DFT results

Compound & Space group & System & Method & Remark & Result \\
\hline
cubic yttrium sesquioxide & - & B on the O site, atoms exchanged with reservoirs of the pure elements & HSE06 hybrid DFT & not checked against measurements & formation energy with Fermi level in mid gap 5.45 eV; most stable charge with Fermi level in mid gap 4 e; formation energy with Fermi level at valence band top (charge +4) -5.86 eV; formation energy with Fermi level at valence band top (charge +3) -2.92 eV; formation energy with Fermi level at valence band top (charge +2) 0.63 eV; formation energy with Fermi level at valence band top (charge 0) 9.16 eV \\
gaseous TiCl3(OSiMe3) & - & name: trichloro(trimethylsiloxo)titanium & binary-encounter-Bethe (BEB) theory on Hartree-Fock orbitals with an ωB97M-V threshold & not checked against measurements; Hartree-Fock's electronic state may differ from DFT's & peak total electron-impact ionization cross section 24.1 Å²; electron energy at the peak of the ionization cross section 76 eV \\
the gas-phase reaction Hf(CH3)2Cp2 + cyclo[OSiH2OSiH2OSiH2] → Hf(OSiH2OSiH2OSiH2(cyclo[CHCHCHCHCH]))(CH3)2Cp & - & second reactant: a molecular model of a siloxane ring of three Si; surface modeled: silica & PW6B95-D3(BJ)//ωB97X-D3(BJ) & not checked against measurements & reaction enthalpy at 298 K 56.2 kJ/mol \\
ZrO2 & Pca21 & Sr on Zr's site, in the growth that favours it most, with chemical potentials relative to the elements of -5.67 eV for Sr and -8.99 eV for Zr & r2SCAN with HSE06 band edges + a polaron self-interaction correction & not checked against measurements & formation energy with Fermi level at valence band top (charge -1) 5.14 eV \\
solution-phase equilibrium [Ti(OH)$_{3}$(H$_{2}$O)$_{3}$]⁺ ⇄ [Ti(OH)$_{4}$(H$_{2}$O)$_{2}$] + H⁺ (solvent: water) & - & - & ωB97M-V/SMD//B3LYP-D4 with 12 explicit outer waters plus a DLPNO-CCSD(T) correction found without them & the same calculation in ωB97M-V/SMD missed its lab check; the method's mean absolute error on like measurements is 1.9 log units & pKa at 25 °C 8.8 \\
a-In–Ga–Zn–O with cation ratio In:Ga:Zn = 1:2:1 & - & O atom (neighbours Ga at 1.83 Å (which has 5 O), Ga at 1.88 Å (4 O), In at 2.14 Å (6 O); 2.69 Å from the defect) at interstitial H (charge -1; as H on metal; nearest metals Zn at 1.7 Å, Ga at 1.9 Å, Zn at 2.6 Å, Ga at 2.9 Å and In at 3.0 Å) & r2SCAN meta-GGA & such values missed their lab check; a learned potential made the glass; usually not the lowest form at this charge; includes a lasting rearrangement of the glass & quadrupole coupling C_Q of ¹⁷O 3.50 MHz; field-gradient asymmetry η 0.83 \\
orthorhombic HfO$_{2}$ (space group Pbca, antipolar) & - & in-plane lattice fixed to the polar phase's (111) plane at -2% biaxial strain, most stable orientation of this phase & HSE06 on r2SCAN+rVV10 geometries & not checked against measurements & calculated band gap 6.1 eV \\
diamond cubic Si & Fd-3m & Sb on Si's site next to interstitial Si, charge 0, spin 1/2, about Cs symmetry, nucleus: Si with 3 Si at 2.30 to 2.34 Å and 1 Sb at 2.45 Å, part of the defect, 2.45 Å from the atom with the most spin & HSE06 hybrid DFT & the isotropic part lacks core polarization & principal ²⁹Si hyperfine value (smallest in size) 6.30 MHz; principal ²⁹Si hyperfine value (middle in size) 8.46 MHz; principal ²⁹Si hyperfine value (largest in size) 10.6 MHz \\
cluster of 3 Ag atoms on the bare AlN(10$\bar{1}$0) surface & - & most stable cluster geometry obtained, surface reaction not included & DFT (PBEsol) & the same calculation in r2SCAN+rVV10 missed its lab check & binding energy per atom against isolated adatoms (positive if bound) 0.66 eV; energy to detach one atom as an isolated adatom 0.61 eV; energy per atom relative to the bulk metal 0.85 eV; binding energy per atom against free atoms (positive if bound) 2.24 eV \\
non-crystalline SiO$_{2}$ with 4.1 surface OH groups per square nanometer & - & reaction [C2H3O2]* + Ru(dmpd)2 → dmpd* + [C2H3O2]Ru(dmpd) (Ru(dmpd)2 = bis(2,4-dimethylpentadienyl)ruthenium) at a full inhibitor layer of acetic acid (bound by AcOH + OH* → C2H3O2* + H2O; 3.4 per nm²), less one molecule per cell,, 1.45 nm² surface unit cell, gas-phase pressure of 10 Pa & transition-state theory on r2SCAN+rVV10 & not checked against measurements; a higher saddle may lie on the way; a lower path may exist; from a constrained structure, not a true saddle; one patch of a glass that a learned potential made; the slab has a lower form; with estimated vibrations & log10 of the prefactor of the reaction from the adsorbed state in s⁻¹ (250 °C) 13.5; log10 of the rate constant of the reaction from the adsorbed state in s⁻¹ (250 °C) -25.7 \\
Al(N(CH$_{3}$)$_{2}$)3I adsorbate on the aluminum-terminated (110) face of gamma-TiAl & - & - & rev-vdW-DF2 & this method missed its lab check & formation energy (against Al(s), CH4(g), NH3(g), HI(g) and H2(g)) 0.96 eV \\
Ru(0001), with a full layer of H in fcc hollows & - & reaction H2 → H* + H*, 1.01 nm² cell, gas at 10 Pa & transition-state theory on optB88-vdW//r2SCAN+rVV10 & r2SCAN+rVV10 missed its lab check on barriers & Arrhenius activation energy of the reaction from the adsorbed state (250 °C) 0.93 eV; log10 of the rate constant of the reaction from the adsorbed state in s⁻¹ (250 °C) 0.1; log10 of the reaction probability per collision (250 °C) -11.6 \\
CH$_{2}$CHCHCCHCH* → CHCHCCHCH* + CH$_{2}$* on Cu(111) & - & - & RPBE//rev-vdW-DF2 & the saddle has no imaginary mode on a rigid slab & activation barrier from the adsorbed reactant 1.63 eV \\
Al2O3 on 4H-SiC(0001) & - & O atom (bonded to 1 Si at 1.67 Å and 2 Al at 1.93 to 2.08 Å; 0.8 Å into the amorphous Al2O3 from the interface at the Si face (0001) of 4H-SiC) in a stack & HSE06 ΔSCF & atoms' shifts narrowly missed their lab check; one small model of the interface & core-level O 1s binding-energy shift (relative to the mean line inside the amorphous Al2O3) -0.56 eV \\
amorphous In-Ga-Zn oxide (In:Ga:Zn = 2:2:1) & - & O atom (bonded to 1 In, 1 Ga and 1 Zn; 3.23 Å from the defect) at interstitial H (charge +1; as a hydroxyl; nearest metals Ga at 2.3 Å, Ga at 2.5 Å, Ga at 2.6 Å, In at 2.7 Å and In at 3.5 Å) & r2SCAN meta-GGA & not checked against measurements; a learned potential made the glass; includes a lasting rearrangement of the glass; without the cell's charged background, about 0.2 eV higher per unit of positive charge; with the core hole its sign may differ & initial-state O 1s binding-energy shift (relative to its element's mean in the defect-free film) -0.41 eV; initial-state O 1s binding-energy shift (relative to the same atom without the defect) 0.02 eV \\
nickel monoaluminide & Pm$\bar{3}$m, no. 221 & substitutional Cr on the Al sublattice at an anti-phase boundary on (112), fault vector 1/2[11$\bar{1}$] & r2SCAN meta-GGA & this method probably overstates the magnetism & magnetic moment of Cr (on the site nearest the fault plane) 3.11 μB; magnetic moment of Cr (far from the fault) 3.04 μB \\